Relaxed structures from a DFT study of the reaction Si-H* + AlMe3 → Si-AlMe2* + CH4 (ligand exchange on a hydrogen-ended surface) on Si(110), with one H on each top Si atom

They can include metastable forms, forms that only their symmetry keeps from distorting, and reference structures, such as a clean host or a free molecule. Many lattices were held, and may come from another functional. Learned potentials proposed many of the starting structures, and made any amorphous part.

A slab (1 Al, 3 C, 33 H and 60 Si atoms), relaxed in r2SCAN+rVV10 with the first 24 atoms held:
97
Lattice="11.531 0 0 0 10.8715 0 0 0 27.5" pbc="T T F"
H 0 0.874 6
H 3.844 0.874 6
H 7.687 0.874 6
H 1.922 3.203 6
H 5.766 3.203 6
H 9.609 3.203 6
H 0 6.309 6
H 3.844 6.309 6
H 7.687 6.309 6
H 1.922 8.639 6
H 5.766 8.639 6
H 9.609 8.639 6
Si 0 0 7.214
Si 3.844 0 7.214
Si 7.687 0 7.214
Si 1.922 4.077 7.214
Si 5.766 4.077 7.214
Si 9.609 4.077 7.214
Si 0 5.436 7.214
Si 3.844 5.436 7.214
Si 7.687 5.436 7.214
Si 1.922 9.513 7.214
Si 5.766 9.513 7.214
Si 9.609 9.513 7.214
Si -0.001 1.361 9.123
Si 3.844 1.362 9.125
Si 7.688 1.36 9.127
Si 1.921 2.718 9.126
Si 5.767 2.719 9.127
Si 9.609 2.718 9.127
Si 0 6.796 9.123
Si 3.845 6.796 9.126
Si 7.688 6.795 9.126
Si 1.922 8.153 9.127
Si 5.767 8.153 9.123
Si 9.609 8.153 9.128
Si -0.001 0.001 11.038
Si 3.845 0.001 11.041
Si 7.688 0.003 11.047
Si 1.922 4.078 11.042
Si 5.766 4.077 11.046
Si 9.608 4.075 11.047
Si 3.844 5.435 11.042
Si 7.688 5.436 11.043
Si 11.529 5.434 11.037
Si 1.922 9.516 11.042
Si 5.767 9.516 11.037
Si 9.608 9.515 11.046
Si 0.002 6.795 12.95
Si 3.844 1.36 12.959
Si 7.688 1.357 12.971
Si 11.529 1.36 12.952
Si 1.922 2.716 12.957
Si 5.766 2.718 12.966
Si 9.609 2.722 12.972
Si 3.844 6.796 12.959
Si 7.684 6.796 12.961
Si 1.921 8.155 12.959
Si 5.764 8.156 12.95
Si 9.609 8.151 12.964
Si 0.012 0.006 14.871
Si 1.925 4.084 14.864
Si 5.766 4.088 14.873
Si 9.614 4.098 14.88
Si 0.011 5.432 14.855
Si 3.844 5.429 14.869
Si 7.686 5.433 14.872
Si 1.92 9.519 14.872
Si 5.752 9.511 14.863
Si 9.611 9.549 14.861
Si 3.84 10.863 14.866
Si 7.669 10.861 14.888
H 0.037 6.33 16.044
H 0.019 0.91 16.055
H 3.844 0.861 16.082
H 7.678 0.867 16.096
H 1.922 3.218 16.081
H 5.766 3.218 16.089
H 9.617 3.228 16.096
H 3.839 6.3 16.083
H 7.676 6.319 16.077
H 1.916 8.65 16.088
H 5.724 8.616 16.054
H 9.614 8.626 16.069
H 9.663 6.194 17.777
H 7.106 9.922 17.949
H 6.908 8.164 18.031
H 10.233 0.361 18.077
H 0.103 10.151 18.108
Al 9.438 8.753 18.2
H 11.226 6.857 18.273
C 10.145 6.937 18.421
C 7.504 9.006 18.396
C 10.616 10.292 18.486
H 9.943 6.622 19.454
H 7.302 9.082 19.474
H 10.71 10.445 19.57

A slab (1 Al, 3 C, 33 H and 60 Si atoms), relaxed in r2SCAN+rVV10 with the first 24 atoms held:
97
Lattice="11.531 0 0 0 10.8715 0 0 0 27.5" pbc="T T F"
H 0 0.874 6
H 3.844 0.874 6
H 7.687 0.874 6
H 1.922 3.203 6
H 5.766 3.203 6
H 9.609 3.203 6
H 0 6.309 6
H 3.844 6.309 6
H 7.687 6.309 6
H 1.922 8.639 6
H 5.766 8.639 6
H 9.609 8.639 6
Si 0 0 7.214
Si 3.844 0 7.214
Si 7.687 0 7.214
Si 1.922 4.077 7.214
Si 5.766 4.077 7.214
Si 9.609 4.077 7.214
Si 0 5.436 7.214
Si 3.844 5.436 7.214
Si 7.687 5.436 7.214
Si 1.922 9.513 7.214
Si 5.766 9.513 7.214
Si 9.609 9.513 7.214
Si -0.001 1.357 9.126
Si 3.844 1.361 9.125
Si 7.689 1.357 9.127
Si 1.92 2.717 9.126
Si 5.767 2.717 9.125
Si 9.609 2.716 9.124
Si 3.844 6.797 9.124
Si 7.689 6.798 9.123
Si 11.53 6.797 9.123
Si 1.921 8.153 9.124
Si 5.766 8.153 9.124
Si 9.61 8.158 9.135
Si -0.001 -0.001 11.045
Si 3.843 0 11.04
Si 1.921 4.08 11.041
Si 5.767 4.079 11.041
Si 9.609 4.077 11.039
Si 3.844 5.435 11.04
Si 7.689 5.437 11.036
Si 11.529 5.436 11.038
Si 1.921 9.514 11.039
Si 5.765 9.514 11.039
Si 7.688 10.87 11.046
Si 9.609 9.51 11.065
Si 0.003 1.359 12.962
Si 3.843 1.365 12.953
Si 7.685 1.357 12.963
Si 1.92 2.72 12.958
Si 5.766 2.719 12.958
Si 9.609 2.712 12.951
Si 3.843 6.795 12.957
Si 7.688 6.797 12.951
Si 11.528 6.798 12.953
Si 1.922 8.152 12.954
Si 5.764 8.153 12.955
Si 9.608 8.156 12.996
Si 7.685 5.418 14.846
Si 1.921 4.086 14.869
Si 5.759 4.084 14.867
Si 9.607 4.078 14.858
Si 3.841 5.431 14.869
Si 11.527 5.422 14.851
Si 1.921 9.527 14.854
Si 5.767 9.526 14.856
Si 7.709 10.844 14.859
Si 11.51 10.847 14.856
Si 3.844 10.867 14.856
Si 9.611 9.464 14.953
H 0.002 0.847 16.074
H 7.684 0.845 16.076
H 3.844 0.863 16.074
H 1.916 3.219 16.087
H 5.768 3.217 16.085
H 9.605 3.21 16.075
H 3.841 6.301 16.084
H 7.694 6.299 16.057
H 11.513 6.306 16.059
H 1.947 8.648 16.062
H 5.745 8.644 16.062
Al 9.625 8.586 17.266
H 9.35 5.587 17.737
H 0.519 7.821 17.785
H 7.276 7.686 17.874
H 7.369 9.417 18.129
C 7.933 8.483 18.234
C 11.323 8.507 18.227
H 0.267 9.497 18.226
H 10.905 5.238 18.535
C 9.822 5.238 18.658
H 9.476 4.226 18.862
H 11.169 8.212 19.27
H 8.108 8.316 19.302
H 9.545 5.894 19.482

A slab (1 Al, 3 C, 33 H and 60 Si atoms), relaxed in r2SCAN+rVV10 with the first 24 atoms held:
97
Lattice="11.531 0 0 0 10.8715 0 0 0 27.5" pbc="T T F"
H 0 0.874 6
H 3.844 0.874 6
H 7.687 0.874 6
H 1.922 3.203 6
H 5.766 3.203 6
H 9.609 3.203 6
H 0 6.309 6
H 3.844 6.309 6
H 7.687 6.309 6
H 1.922 8.639 6
H 5.766 8.639 6
H 9.609 8.639 6
Si 0 0 7.214
Si 3.844 0 7.214
Si 7.687 0 7.214
Si 1.922 4.077 7.214
Si 5.766 4.077 7.214
Si 9.609 4.077 7.214
Si 0 5.436 7.214
Si 3.844 5.436 7.214
Si 7.687 5.436 7.214
Si 1.922 9.513 7.214
Si 5.766 9.513 7.214
Si 9.609 9.513 7.214
Si -0.001 1.359 9.127
Si 3.843 1.361 9.125
Si 7.688 1.361 9.122
Si 1.92 2.719 9.128
Si 5.766 2.718 9.125
Si 9.61 2.718 9.126
Si 0 6.795 9.126
Si 3.843 6.795 9.126
Si 7.688 6.796 9.125
Si 1.921 8.152 9.123
Si 5.765 8.152 9.125
Si 9.61 8.153 9.129
Si 0 0 11.046
Si 3.843 0 11.041
Si 1.92 4.078 11.047
Si 5.766 4.08 11.042
Si 9.61 4.075 11.045
Si 3.843 5.435 11.042
Si 7.69 5.437 11.041
Si 11.528 5.438 11.045
Si 1.921 9.513 11.036
Si 5.764 9.512 11.042
Si 9.609 9.514 11.05
Si 7.686 10.869 11.033
Si 7.685 1.36 12.942
Si 1.923 8.152 12.948
Si 0.002 1.354 12.968
Si 3.844 1.361 12.958
Si 1.921 2.719 12.966
Si 5.764 2.72 12.958
Si 9.61 2.713 12.962
Si 0 6.796 12.965
Si 3.844 6.794 12.96
Si 7.685 6.794 12.96
Si 5.765 8.154 12.961
Si 9.607 8.155 12.976
Si 7.667 0.016 14.862
Si 1.92 4.088 14.875
Si 5.762 4.084 14.869
Si 9.604 4.081 14.871
Si 3.842 5.429 14.871
Si 7.683 5.423 14.863
Si 11.525 5.424 14.871
Si 1.937 9.507 14.859
Si 5.765 9.521 14.87
Si 9.604 9.568 14.867
Si 0.026 10.864 14.888
Si 3.845 10.864 14.865
H 7.648 0.928 16.039
H 0.036 0.873 16.094
H 3.838 0.86 16.082
H 1.921 3.216 16.088
H 5.763 3.212 16.082
H 9.604 3.21 16.085
H 3.847 6.301 16.084
H 7.68 6.306 16.065
H 11.514 6.301 16.081
H 1.965 8.615 16.054
H 5.774 8.654 16.087
H 9.583 8.663 16.089
H 9.555 0.721 17.754
H 0.5 7.838 17.846
H 0.737 9.58 18.044
H 7.514 7.661 18.08
H 8.886 6.551 18.218
Al 9.729 9.016 18.196
H 7.986 0.087 18.268
C 0.129 8.728 18.364
C 9.067 10.851 18.395
C 8.501 7.526 18.534
H 9.292 0.283 19.428
H 0.348 8.575 19.43
H 8.335 7.46 19.618

A slab (1 Al, 3 C, 33 H and 60 Si atoms), relaxed in r2SCAN+rVV10 with the first 24 atoms held:
97
Lattice="11.531 0 0 0 10.8715 0 0 0 27.5" pbc="T T F"
H 0 0.874 6
H 3.844 0.874 6
H 7.687 0.874 6
H 1.922 3.203 6
H 5.766 3.203 6
H 9.609 3.203 6
H 0 6.309 6
H 3.844 6.309 6
H 7.687 6.309 6
H 1.922 8.639 6
H 5.766 8.639 6
H 9.609 8.639 6
Si 0 0 7.214
Si 3.844 0 7.214
Si 7.687 0 7.214
Si 1.922 4.077 7.214
Si 5.766 4.077 7.214
Si 9.609 4.077 7.214
Si 0 5.436 7.214
Si 3.844 5.436 7.214
Si 7.687 5.436 7.214
Si 1.922 9.513 7.214
Si 5.766 9.513 7.214
Si 9.609 9.513 7.214
Si -0.001 1.36 9.123
Si 3.844 1.362 9.125
Si 7.688 1.36 9.127
Si 1.921 2.718 9.126
Si 5.767 2.719 9.127
Si 9.608 2.718 9.127
Si 3.844 6.795 9.126
Si 7.687 6.795 9.126
Si 11.53 6.796 9.124
Si 1.922 8.153 9.126
Si 5.766 8.152 9.121
Si 9.608 8.153 9.129
Si -0.001 -0.001 11.038
Si 3.844 0.001 11.04
Si 7.686 0.001 11.046
Si 1.919 4.079 11.041
Si 5.766 4.077 11.047
Si 9.607 4.075 11.047
Si 3.843 5.434 11.042
Si 7.688 5.437 11.045
Si 11.527 5.436 11.038
Si 1.922 9.515 11.042
Si 5.765 9.514 11.033
Si 9.608 9.515 11.049
Si 11.53 1.36 12.95
Si 5.761 8.155 12.946
Si 3.842 1.361 12.957
Si 7.685 1.354 12.971
Si 1.922 2.718 12.956
Si 5.766 2.719 12.968
Si 9.607 2.717 12.97
Si 0.001 6.795 12.954
Si 3.842 6.794 12.959
Si 7.683 6.797 12.964
Si 1.921 8.155 12.959
Si 9.609 8.153 12.971
Si 0.014 0.009 14.869
Si 1.925 4.083 14.865
Si 5.766 4.09 14.875
Si 9.614 4.093 14.877
Si 0.008 5.428 14.857
Si 3.844 5.429 14.87
Si 7.689 5.432 14.874
Si 1.919 9.519 14.871
Si 5.745 9.509 14.857
Si 9.61 9.556 14.867
Si 3.837 10.865 14.863
Si 7.663 10.859 14.89
H 5.706 8.61 16.043
H 0.028 0.916 16.051
H 3.844 0.862 16.079
H 7.661 0.867 16.097
H 1.921 3.214 16.08
H 5.765 3.218 16.089
H 9.616 3.226 16.095
H 0.025 6.317 16.052
H 3.84 6.302 16.083
H 7.69 6.314 16.081
H 9.625 8.643 16.084
H 1.915 8.652 16.088
H 9.998 0.509 17.931
H 9.847 6.302 17.933
H 6.967 8.041 17.916
H 7.009 9.811 17.908
H 11.382 7.138 18.213
Al 9.425 8.854 18.196
H 11.48 10.466 18.25
C 7.472 8.916 18.335
C 10.319 7.132 18.471
C 10.411 10.525 18.476
H 7.225 8.929 19.407
H 10.258 6.881 19.539
H 10.332 10.779 19.543

A slab (1 Al, 3 C, 33 H and 60 Si atoms), relaxed in r2SCAN+rVV10 with the first 24 atoms held:
97
Lattice="11.531 0 0 0 10.8715 0 0 0 27.5" pbc="T T F"
H 0 0.874 6
H 3.844 0.874 6
H 7.687 0.874 6
H 1.922 3.203 6
H 5.766 3.203 6
H 9.609 3.203 6
H 0 6.31 6
H 3.844 6.31 6
H 7.687 6.31 6
H 1.922 8.639 6
H 5.766 8.639 6
H 9.609 8.639 6
Si 0 0 7.214
Si 3.844 0 7.214
Si 7.687 0 7.214
Si 1.922 4.077 7.214
Si 5.766 4.077 7.214
Si 9.609 4.077 7.214
Si 0 5.436 7.214
Si 3.844 5.436 7.214
Si 7.687 5.436 7.214
Si 1.922 9.513 7.214
Si 5.766 9.513 7.214
Si 9.609 9.513 7.214
Si 0 1.36 9.127
Si 3.843 1.361 9.125
Si 7.688 1.361 9.124
Si 1.921 2.719 9.128
Si 5.766 2.718 9.125
Si 9.61 2.718 9.128
Si 0 6.794 9.126
Si 3.843 6.794 9.127
Si 7.687 6.796 9.123
Si 1.921 8.153 9.124
Si 5.765 8.153 9.126
Si 9.61 8.153 9.127
Si 0 0.001 11.046
Si 3.843 0.001 11.041
Si 7.688 0 11.038
Si 1.92 4.075 11.048
Si 5.766 4.077 11.043
Si 9.611 4.075 11.048
Si -0.001 5.436 11.044
Si 3.844 5.434 11.045
Si 7.689 5.434 11.036
Si 1.922 9.515 11.038
Si 5.764 9.515 11.042
Si 9.61 9.515 11.044
Si 7.684 6.793 12.949
Si 3.845 1.359 12.96
Si 7.689 1.356 12.954
Si 11.528 1.353 12.972
Si 1.92 2.714 12.968
Si 5.767 2.716 12.961
Si 9.609 2.72 12.973
Si 0.003 6.796 12.962
Si 3.845 6.796 12.961
Si 9.608 8.149 12.961
Si 1.924 8.156 12.952
Si 5.766 8.156 12.96
Si 7.676 0.002 14.873
Si 1.921 4.088 14.873
Si 5.764 4.085 14.866
Si 9.605 4.097 14.882
Si 0.002 5.433 14.873
Si 3.844 5.428 14.87
Si 7.679 5.433 14.857
Si 1.935 9.511 14.866
Si 5.764 9.519 14.874
Si 9.604 9.539 14.862
Si 0.013 10.855 14.89
Si 3.846 10.865 14.869
H 7.657 6.333 16.044
H 0.003 0.868 16.093
H 3.841 0.863 16.084
H 7.675 0.907 16.057
H 1.921 3.218 16.089
H 5.77 3.217 16.082
H 9.602 3.228 16.098
H 0.013 6.319 16.078
H 3.847 6.298 16.085
H 1.962 8.619 16.06
H 5.767 8.646 16.087
H 9.593 8.611 16.066
H 9.576 6.078 17.781
H 0.413 9.929 17.933
H 0.701 8.184 18.019
H 7.443 9.942 18.012
H 8.783 0.216 18.172
Al 9.686 8.643 18.222
H 8.001 6.657 18.344
C 9.082 6.791 18.45
C 0.074 8.997 18.397
C 8.413 10.108 18.492
H 9.343 6.481 19.471
H 0.301 9.091 19.469
H 8.209 10.19 19.569

A slab (1 Al, 2 C, 29 H and 60 Si atoms), relaxed in r2SCAN+rVV10 with the first 24 atoms held:
92
Lattice="11.531 0 0 0 10.8715 0 0 0 27.5" pbc="T T F"
H 0 0.874 6
H 3.844 0.874 6
H 7.687 0.874 6
H 1.922 3.203 6
H 5.766 3.203 6
H 9.609 3.203 6
H 0 6.309 6
H 3.844 6.309 6
H 7.687 6.309 6
H 1.922 8.639 6
H 5.766 8.639 6
H 9.609 8.639 6
Si 0 0 7.214
Si 3.844 0 7.214
Si 7.687 0 7.214
Si 1.922 4.077 7.214
Si 5.766 4.077 7.214
Si 9.609 4.077 7.214
Si 0 5.436 7.214
Si 3.844 5.436 7.214
Si 7.687 5.436 7.214
Si 1.922 9.513 7.214
Si 5.766 9.513 7.214
Si 9.609 9.513 7.214
Si -0.001 1.359 9.125
Si 3.843 1.361 9.125
Si 7.688 1.358 9.127
Si 1.92 2.718 9.127
Si 5.766 2.716 9.125
Si 9.609 2.716 9.124
Si 3.845 6.796 9.125
Si 7.689 6.798 9.122
Si 11.529 6.797 9.124
Si 1.922 8.151 9.122
Si 5.766 8.154 9.124
Si 9.61 8.157 9.134
Si -0.001 -0.001 11.042
Si 3.84 0 11.04
Si 1.921 4.082 11.043
Si 5.768 4.077 11.042
Si 9.608 4.077 11.039
Si 3.846 5.434 11.041
Si 7.689 5.437 11.035
Si 11.528 5.436 11.041
Si 1.92 9.512 11.035
Si 5.764 9.514 11.041
Si 7.687 10.869 11.045
Si 9.609 9.51 11.063
Si 9.609 2.705 12.948
Si 1.922 8.153 12.95
Si 7.687 1.349 12.967
Si 0.006 1.359 12.958
Si 3.84 1.366 12.955
Si 1.919 2.727 12.963
Si 5.767 2.712 12.957
Si 3.843 6.796 12.956
Si 7.688 6.797 12.951
Si 11.525 6.802 12.955
Si 5.764 8.153 12.957
Si 9.605 8.16 12.997
Si 7.679 5.41 14.84
Si 1.923 9.526 14.849
Si 1.917 4.096 14.877
Si 5.754 4.079 14.863
Si 9.6 4.071 14.851
Si 3.841 5.433 14.869
Si 11.513 5.423 14.853
Si 5.768 9.526 14.859
Si 7.712 10.839 14.871
Si 3.845 10.866 14.857
Si 11.516 10.85 14.852
Si 9.621 9.466 14.96
H 1.946 8.637 16.049
H 7.682 0.845 16.083
H 0.012 0.852 16.068
H 3.839 0.861 16.075
H 1.912 3.227 16.093
H 5.761 3.214 16.083
H 9.603 3.213 16.076
H 3.853 6.304 16.084
H 7.693 6.277 16.054
H 11.469 6.302 16.073
H 5.738 8.646 16.068
Al 9.77 8.444 17.212
H 7.264 7.841 17.666
H 0.619 7.833 17.985
H 0.436 9.577 17.99
C 8.213 7.813 18.205
C 11.443 8.64 18.207
H 8.363 6.787 18.563
H 8.111 8.439 19.101
H 11.241 8.606 19.283

A slab (1 Al, 2 C, 29 H and 60 Si atoms), relaxed in r2SCAN+rVV10 with the first 24 atoms held:
92
Lattice="11.531 0 0 0 10.8715 0 0 0 27.5" pbc="T T F"
H 0 0.874 6
H 3.844 0.874 6
H 7.687 0.874 6
H 1.922 3.203 6
H 5.766 3.203 6
H 9.609 3.203 6
H 0 6.309 6
H 3.844 6.309 6
H 7.687 6.309 6
H 1.922 8.639 6
H 5.766 8.639 6
H 9.609 8.639 6
Si 0 0 7.214
Si 3.844 0 7.214
Si 7.687 0 7.214
Si 1.922 4.077 7.214
Si 5.766 4.077 7.214
Si 9.609 4.077 7.214
Si 0 5.436 7.214
Si 3.844 5.436 7.214
Si 7.687 5.436 7.214
Si 1.922 9.513 7.214
Si 5.766 9.513 7.214
Si 9.609 9.513 7.214
Si 3.843 1.361 9.125
Si 7.688 1.358 9.126
Si 11.53 1.358 9.126
Si 1.92 2.717 9.127
Si 5.767 2.717 9.126
Si 9.609 2.716 9.124
Si 3.843 6.797 9.124
Si 7.689 6.798 9.124
Si 11.529 6.798 9.124
Si 1.922 8.153 9.124
Si 5.765 8.152 9.123
Si 9.609 8.157 9.134
Si 3.844 0 11.04
Si 1.92 4.081 11.042
Si 5.766 4.081 11.041
Si 9.609 4.078 11.039
Si 3.843 5.436 11.04
Si 7.689 5.437 11.039
Si 11.529 5.438 11.039
Si 1.921 9.514 11.039
Si 5.766 9.513 11.038
Si -0.001 10.87 11.044
Si 7.687 10.869 11.042
Si 9.609 9.509 11.063
Si 9.609 2.706 12.946
Si 0.004 1.357 12.961
Si 3.844 1.367 12.953
Si 7.682 1.358 12.957
Si 1.92 2.721 12.957
Si 5.766 2.722 12.958
Si 3.844 6.796 12.956
Si 7.688 6.798 12.957
Si 11.527 6.799 12.956
Si 1.922 8.153 12.954
Si 5.764 8.154 12.955
Si 9.607 8.157 12.996
Si 11.526 5.414 14.849
Si 1.925 4.085 14.869
Si 5.761 4.087 14.87
Si 9.609 4.069 14.851
Si 3.843 5.434 14.869
Si 7.693 5.416 14.852
Si 1.921 9.527 14.855
Si 5.765 9.531 14.853
Si 9.605 9.474 14.949
Si 11.511 10.846 14.858
Si 3.841 10.869 14.855
Si 7.704 10.852 14.855
H 0.004 0.847 16.075
H 3.841 0.864 16.073
H 7.68 0.853 16.072
H 1.922 3.217 16.086
H 5.765 3.217 16.085
H 9.608 3.207 16.073
H 3.844 6.304 16.084
H 7.724 6.283 16.074
H 11.497 6.28 16.07
H 1.949 8.647 16.061
H 5.74 8.65 16.059
Al 9.585 8.576 17.249
H 0.494 7.804 17.724
H 7.171 7.807 17.802
C 11.269 8.414 18.223
C 7.893 8.512 18.222
H 7.406 9.495 18.202
H 0.177 9.414 18.335
H 11.112 8.013 19.229
H 8.054 8.244 19.272

A slab (1 Al, 2 C, 29 H and 60 Si atoms), relaxed in r2SCAN+rVV10 with the first 24 atoms held:
92
Lattice="11.531 0 0 0 10.8715 0 0 0 27.5" pbc="T T F"
H 0 0.874 6
H 3.844 0.874 6
H 7.687 0.874 6
H 1.922 3.203 6
H 5.766 3.203 6
H 9.609 3.203 6
H 0 6.309 6
H 3.844 6.309 6
H 7.687 6.309 6
H 1.922 8.639 6
H 5.766 8.639 6
H 9.609 8.639 6
Si 0 0 7.214
Si 3.844 0 7.214
Si 7.687 0 7.214
Si 1.922 4.077 7.214
Si 5.766 4.077 7.214
Si 9.609 4.077 7.214
Si 0 5.436 7.214
Si 3.844 5.436 7.214
Si 7.687 5.436 7.214
Si 1.922 9.513 7.214
Si 5.766 9.513 7.214
Si 9.609 9.513 7.214
Si 3.844 1.36 9.124
Si 7.689 1.357 9.128
Si 11.529 1.359 9.124
Si 1.921 2.717 9.125
Si 5.766 2.716 9.124
Si 9.609 2.717 9.127
Si 3.844 6.798 9.125
Si 7.688 6.798 9.122
Si 11.53 6.797 9.123
Si 1.921 8.153 9.126
Si 5.767 8.155 9.125
Si 9.609 8.157 9.133
Si 7.692 0 11.048
Si 11.526 0 11.04
Si 1.923 4.08 11.039
Si 5.765 4.076 11.041
Si 9.608 4.081 11.041
Si 0 5.436 11.038
Si 3.845 5.437 11.04
Si 7.686 5.436 11.033
Si 1.919 9.515 11.042
Si 5.768 9.515 11.043
Si 3.843 10.868 11.038
Si 9.609 9.507 11.063
Si 11.528 1.369 12.948
Si 7.685 6.794 12.948
Si 3.843 1.353 12.955
Si 7.693 1.362 12.966
Si 1.924 2.715 12.952
Si 5.764 2.709 12.955
Si 9.609 2.732 12.965
Si 3.842 6.798 12.959
Si 11.529 6.796 12.953
Si 9.607 8.15 12.993
Si 1.919 8.155 12.96
Si 5.765 8.154 12.96
Si 11.502 10.867 14.842
Si 1.923 4.078 14.861
Si 5.754 4.074 14.858
Si 9.605 4.106 14.879
Si 0.012 5.43 14.857
Si 3.84 5.424 14.863
Si 7.664 5.426 14.851
Si 1.905 9.536 14.859
Si 5.776 9.531 14.862
Si 9.615 9.462 14.944
Si 3.842 10.86 14.866
Si 7.715 10.852 14.866
H 7.611 6.318 16.047
H 7.695 0.848 16.085
H 3.842 0.864 16.078
H 11.526 0.876 16.05
H 1.919 3.212 16.079
H 5.758 3.207 16.076
H 9.607 3.235 16.095
H 0.057 6.318 16.061
H 3.84 6.29 16.082
H 1.888 8.665 16.079
H 5.782 8.66 16.08
Al 9.803 8.67 17.272
H 9.527 6.063 17.441
H 9.978 0.254 18.095
C 9.496 6.931 18.099
C 10.31 10.146 18.448
H 11.404 10.198 18.527
H 8.514 6.934 18.59
H 10.238 6.787 18.893
H 9.927 9.996 19.464

A slab (1 Al, 2 C, 29 H and 60 Si atoms), relaxed in r2SCAN+rVV10 with the first 24 atoms held:
92
Lattice="11.531 0 0 0 10.8715 0 0 0 27.5" pbc="T T F"
H 0 0.874 6
H 3.844 0.874 6
H 7.687 0.874 6
H 1.922 3.203 6
H 5.766 3.203 6
H 9.609 3.203 6
H 0 6.31 6
H 3.844 6.31 6
H 7.687 6.31 6
H 1.922 8.639 6
H 5.766 8.639 6
H 9.609 8.639 6
Si 0 0 7.214
Si 3.844 0 7.214
Si 7.687 0 7.214
Si 1.922 4.077 7.214
Si 5.766 4.077 7.214
Si 9.609 4.077 7.214
Si 0 5.436 7.214
Si 3.844 5.436 7.214
Si 7.687 5.436 7.214
Si 1.922 9.513 7.214
Si 5.766 9.513 7.214
Si 9.609 9.513 7.214
Si -0.001 1.358 9.125
Si 3.843 1.361 9.125
Si 7.688 1.358 9.128
Si 1.92 2.718 9.127
Si 5.767 2.716 9.125
Si 9.609 2.716 9.125
Si 3.844 6.796 9.125
Si 7.689 6.799 9.123
Si 11.529 6.797 9.125
Si 1.922 8.151 9.123
Si 5.765 8.154 9.124
Si 9.61 8.158 9.135
Si 0 -0.001 11.042
Si 3.841 0 11.039
Si 1.921 4.082 11.042
Si 5.768 4.078 11.041
Si 9.608 4.077 11.04
Si 3.845 5.435 11.041
Si 7.689 5.438 11.037
Si 11.528 5.437 11.041
Si 1.92 9.512 11.036
Si 5.764 9.514 11.039
Si 7.688 10.869 11.045
Si 9.609 9.51 11.064
Si 9.609 2.705 12.948
Si 7.687 1.35 12.967
Si 0.006 1.36 12.957
Si 3.842 1.367 12.953
Si 1.92 2.727 12.961
Si 5.768 2.714 12.957
Si 3.843 6.796 12.957
Si 7.688 6.797 12.953
Si 11.525 6.801 12.957
Si 1.921 8.153 12.951
Si 5.764 8.153 12.955
Si 9.606 8.159 12.998
Si 7.681 5.412 14.845
Si 1.919 4.093 14.876
Si 5.755 4.08 14.864
Si 9.601 4.071 14.852
Si 3.842 5.433 14.87
Si 11.515 5.421 14.855
Si 1.922 9.528 14.85
Si 5.766 9.527 14.856
Si 7.711 10.84 14.87
Si 3.844 10.868 14.855
Si 11.516 10.852 14.852
Si 9.621 9.469 14.958
H 7.681 0.844 16.084
H 0.01 0.854 16.068
H 3.84 0.863 16.074
H 1.915 3.222 16.091
H 5.762 3.212 16.082
H 9.604 3.209 16.075
H 3.852 6.304 16.085
H 7.696 6.28 16.06
H 11.475 6.299 16.075
H 1.948 8.641 16.051
H 5.734 8.646 16.063
Al 9.751 8.477 17.222
H 7.23 7.95 17.681
H 0.618 7.874 17.95
H 0.393 9.61 18.031
C 8.179 7.893 18.216
C 11.426 8.652 18.215
H 8.302 6.86 18.564
H 8.099 8.511 19.12
H 11.236 8.569 19.29

A slab (1 Al, 2 C, 29 H and 60 Si atoms), relaxed in r2SCAN+rVV10 with the first 24 atoms held:
92
Lattice="11.531 0 0 0 10.8715 0 0 0 27.5" pbc="T T F"
H 0 0.874 6
H 3.844 0.874 6
H 7.687 0.874 6
H 1.922 3.203 6
H 5.766 3.203 6
H 9.609 3.203 6
H 0 6.309 6
H 3.844 6.309 6
H 7.687 6.309 6
H 1.922 8.639 6
H 5.766 8.639 6
H 9.609 8.639 6
Si 0 0 7.214
Si 3.844 0 7.214
Si 7.687 0 7.214
Si 1.922 4.077 7.214
Si 5.766 4.077 7.214
Si 9.609 4.077 7.214
Si 0 5.436 7.214
Si 3.844 5.436 7.214
Si 7.687 5.436 7.214
Si 1.922 9.513 7.214
Si 5.766 9.513 7.214
Si 9.609 9.513 7.214
Si -0.001 1.357 9.126
Si 3.843 1.36 9.124
Si 7.688 1.358 9.126
Si 1.92 2.717 9.126
Si 5.766 2.716 9.125
Si 9.609 2.716 9.123
Si 3.843 6.796 9.124
Si 7.688 6.798 9.123
Si 11.529 6.797 9.124
Si 1.921 8.152 9.123
Si 5.765 8.152 9.122
Si 9.609 8.157 9.134
Si 1.919 4.08 11.041
Si 5.765 4.08 11.04
Si 9.608 4.077 11.037
Si 3.842 5.435 11.039
Si 7.688 5.436 11.037
Si 11.528 5.437 11.039
Si 1.921 9.511 11.038
Si 5.765 9.511 11.037
Si -0.001 10.868 11.043
Si 3.843 10.87 11.039
Si 7.687 10.867 11.042
Si 9.609 9.508 11.063
Si 9.608 2.703 12.942
Si 0.003 1.354 12.959
Si 3.844 1.364 12.953
Si 7.682 1.355 12.957
Si 1.92 2.718 12.956
Si 5.766 2.72 12.956
Si 3.842 6.795 12.956
Si 7.688 6.796 12.954
Si 11.526 6.797 12.956
Si 1.921 8.152 12.954
Si 5.764 8.152 12.954
Si 9.607 8.156 12.996
Si 9.608 4.065 14.847
Si 7.692 5.41 14.846
Si 11.524 5.41 14.847
Si 1.925 4.083 14.868
Si 5.76 4.084 14.867
Si 3.842 5.431 14.867
Si 1.919 9.526 14.855
Si 5.765 9.526 14.853
Si 7.704 10.848 14.855
Si 11.509 10.846 14.857
Si 3.842 10.865 14.855
Si 9.606 9.47 14.952
H 0.002 0.848 16.073
H 7.679 0.849 16.072
H 3.842 0.861 16.073
H 1.92 3.214 16.084
H 5.766 3.215 16.083
H 9.607 3.203 16.069
H 3.844 6.301 16.083
H 7.723 6.278 16.066
H 11.493 6.277 16.067
H 1.944 8.646 16.062
H 5.746 8.646 16.06
Al 9.602 8.561 17.25
H 7.251 7.646 17.846
H 0.484 7.745 17.771
H 7.344 9.37 18.129
C 7.91 8.435 18.22
C 11.29 8.427 18.221
H 0.242 9.413 18.245
H 11.127 8.116 19.258
H 8.082 8.251 19.285
